Simulation summary

| crystal | symmetry | system | method | result |
|---|---|---|---|---|
| diindium trisulfide | Fddd | temperature: 300, carriers: electrons, doping: 19 | DFT (r2SCAN) | μ<sub>e</sub> (AMSET, 300 K, second-best axis) 30 cm²/(V s); POP share of the total electron scattering rate at 300 K (pure crystal) 99 %; Fröhlich scattering rate for electrons in the pristine material at 300 K 127.7 per ps; AMSET carrier mobility at an n-type doping level of 10¹⁹ cm⁻³ and T = 300 K 18 cm²/(V s); AMSET n-type conductivity at 300 K for n = 10¹⁹ cm⁻³ 30 S/cm; AMSET power factor at 300 K and optimal electron doping along the most favourable axis 8.0 μW/(cm K²) |
| MoO<sub>5</sub>S | P4/n | - | r2SCAN+U | calculated minimum direct band gap 1.76 eV |
| Sc<sub>2</sub>Y<sub>2</sub>Te<sub>2</sub>Se<sub>3</sub>S<sub>2</sub> | P-1 | - | DFT (r2SCAN) | atomic volume 26 A^3/atom |
| NiMn2O4 | P4122 | double counting: fixed, bands: r2scan, kelvin: 600, wavelength: 633 | r2SCAN+DMFT at 600 K with no U on the anions and a fixed double counting, paramagnetic, at long wavelengths | long-wavelength refractive index from DMFT 3.09 |